Computed values

At the PET-OMat-S (machine-learned potential) level, La2Pd2ZnHgGa4 (space group C222, #21) (remark: doubtful: the cell and its end members may not have kept one structure) shows a ΔE_mix vs. I-4m2 LaPdZnGa2 and I-4m2 LaPdHgGa2 of -3.455 meV/atom.